Ag7Al (Fm-3m), Tl substituting for Al, 1 in 4 | MACE-MPA-0 (machine-learned potential) | substitutional energy: 0.4 eV
thortveitite-type In₂Ge₂O₇, indium-site selenium (SeIn), substitution level 1/6 | HSE06 (remark: doubtful: a missing or small moment may come from starting with too little spin, or none) | substitutional energy: 6.8 eV
Ti2PdZn (F-43m), In substituting for Zn, 1 in 8 | PBEsol | substitutional energy: 0.0 eV
zircon-type ZrSiO₄, silicon-site cadmium (CdSi), substitution level 1/6 | MACE-MPA-0 (machine-learned potential) | substitutional energy: 10.4 eV
monoclinic ZrO₂, zirconium-site cerium (CeZr), substitution level 1/8 | HSE06 | substitutional energy: 0.4 eV
In2 Pt1 Sc1 (Cmcm), indium-site gallium (GaIn), substitution level 1/16 | PBEsol | substitutional energy: -0.3 eV
Sn3Ge4Si5 (Cm), In substituting for Sn (next to 2 Ge, 1 Si and 1 Sn), 1 in 6 | LDA (remark: doubtful: it includes the strain energy of another functional's geometry) | substitutional energy: 0.2 eV
Ba1 Cu1 La1 S2 Se1 (Cmcm), selenium-site phosphorus (PSe), substitution level 1/6 | r²SCAN+D3(BJ)-ATM | substitutional energy: 2.2 eV
CaRh2P2 (I4/mmm), Au substituting for Rh, 1 in 10 | LDA (remark: doubtful: it includes the strain energy of another functional's geometry) | substitutional energy: 1.9 eV
Sc2Ir3Rh3B4 (P2/m), Co substituting for Rh (site 1 of 3), 1 in 6 | BEEF-vdW (remark: doubtful: it includes the strain energy of another functional's geometry) | substitutional energy: 0.3 eV
Cu2 Hg1 S1 Si1 Te3 (Cm), mercury-site gallium (GaHg), substitution level 1/4 | BEEF-vdW | substitutional energy: -0.2 eV
Al1 Ti3 (P6₃/mmc), aluminum-site gold (AuAl), substitution level 1/6 | r2SCAN | substitutional energy: 0.4 eV
As1 Nb1 Sc1 (P4/nmm), scandium-site zirconium (ZrSc), substitution level 1/8 | r2SCAN | substitutional energy: 0.0 eV
Cu2In2S3Te (C2), Cd substituting for Cu, 1 in 8 | r²SCAN+SOC (remark: doubtful: it includes the strain energy of another functional's geometry) | substitutional energy: 0.4 eV
In1 S1 Se1 (P2₁/c), indium-site mercury (HgIn), substitution level 1/8 | AM05 (remark: doubtful: it includes the strain energy of another functional's geometry) | substitutional energy: 1.8 eV
hexagonal MgB₂, magnesium-site germanium (GeMg), substitution level 1/8 | PET-OMat-S (machine-learned potential) | substitutional energy: 2.0 eV
Ni3 Si1 (Pm-3m), nickel-site zinc (ZnNi), substitution level 1/24 | PET-OMat-S (machine-learned potential) | substitutional energy: 0.4 eV
ordered BiSbS₀.₅Te₂.₅ (Cm), tellurium-site arsenic (AsTe) (site 5 of 5), substitution level 1/15 | HSE06+D3(BJ) (remark: doubtful: it includes the strain energy of another functional's geometry) | substitutional energy: 0.8 eV
InGa3PAs3 (P1), Pb substituting for Ga (next to 3 As and 1 P), 1 in 12 | HSE06 (remark: doubtful) | substitutional energy: 2.0 eV
L12 TiRh₃, titanium-site gallium (GaTi), substitution level 1/8 | r2SCAN | substitutional energy: 1.3 eV
N1 Ti2 Zn1 (P6₃/mmc), zinc-site aluminum (AlZn), substitution level 1/8 | r2SCAN | substitutional energy: -0.6 eV
K1 Te5 Tl1 (Cm), thallium-site silicon (SiTl), substitution level 1/4 | PET-MAD-S 1.6 (machine-learned potential) | substitutional energy: 1.8 eV
Ag1 Ca1 S3 Y1 (C2/m), sulfur-site tellurium (TeS) (next to 4 Ag and 2 Y), substitution level 1/18 | HSE06 (remark: doubtful: it includes the strain energy of another functional's geometry) | substitutional energy: 1.1 eV
Hf1 Lu1 O5 Sc1 (Cmc2₁), oxygen-site chlorine (ClO) (site 2 of 5), substitution level 1/20 | PBEsol (remark: doubtful: two programs disagree under PBEsol) | substitutional energy: 4.6 eV
A15 Cr₃Ge, chromium-site zinc (ZnCr), substitution level 1/24 | OFR2 (remark: doubtful: it includes the strain energy of another functional's geometry) | substitutional energy: 1.6 eV
YScN2 (Pmm2), Si substituting for N (site 6 of 8), 1 in 16 | r²SCAN+D3(BJ) (remark: doubtful: it includes the strain energy of another functional's geometry) | substitutional energy: 7.3 eV
stannite Cu₂ZnGeSe₄, copper-site iron (FeCu), substitution level 1/8 | MACE-MPA-0 (machine-learned potential) | substitutional energy: 0.7 eV
As2 Ge1 Mg1 (I-42d), germanium-site cobalt (CoGe), substitution level 1/10 | r²SCAN+rVV10 | substitutional energy: 1.8 eV
Ge7 Sn5 (P-4m2), germanium-site gallium (GaGe) (site 4 of 4), substitution level 1/14 | PET-OMAD-S (machine-learned potential) | substitutional energy: 0.1 eV
Co1 O8 Sr4 Ti1 (Cmmm), oxygen-site nitrogen (NO) (next to 1 Co), substitution level 1/16 | SOGGA (remark: doubtful: it includes the strain energy of another functional's geometry) | substitutional energy: 4.1 eV
Mo1 Rh2 Zr3 (P-3m1), rhodium-site gold (AuRh) (site 1 of 3), substitution level 1/12 | vdW-DF-cx (remark: doubtful: it includes the strain energy of another functional's geometry) | substitutional energy: 0.8 eV
Ag7 Al3 (Pm), silver-site cadmium (CdAg) (site 3 of 7), substitution level 1/28 | PET-OMat-S (machine-learned potential) | substitutional energy: 0.0 eV